Task: estimate the HSE06 on r2SCAN geometries result for Si-substituted AlAs (F-43m, As-site dopant fraction 6.25%, dopant concentration 1.4×10²¹ cm⁻³) (without spin-orbit coupling, periodic arrangement of neutral dopant atoms, undoped bulk r2SCAN cell dimensions) (remark: this method missed its lab check; the mass is rough, as the band is strongly mixed).
Answer: m*_opt (holes) 0.533 m_0 and unscreened free-carrier plasma energy 1.88 eV

Q: What does HSE06 on r2SCAN geometries give for Mg-substituted AlSb (F-43m, Al-site dopant fraction 6.25%, dopant concentration 1.1×10²¹ cm⁻³) (ordered neutral dopants, r2SCAN+rVV10 lattice parameters of the pristine host, spin-orbit coupling neglected) (remark: this method missed its lab check)?
A: The m*_opt (holes) is 0.457 m_0 and the unscreened free-carrier plasma energy is 1.80 eV.